crystal; symmetry; functional; calculated band gap [eV]; experimental value
Sr2GeO4; Fddd; DD-r²SCANH with spin-orbit coupling; 7.0; -
hexagonal ZnTiO3; -; r²SCANh; 4.5; band gap 3.1 eV
Cs2NaYH6; Fm-3m; DD-r²SCANH with spin-orbit coupling; 5.3; -
BaSrAu2Si2; P-6m2; DFT-r2SCAN; 0.0; -
Li2NiF6; P312; r²SCAN+U; 2.5; -
SiClF2; P21/c; DFT-HSE06; 2.9; -
Li5TiN3; Imm2; DFT-HSE06; 3.8; -
CsBi3O5; R3m; DFT-HSE06; 2.7; -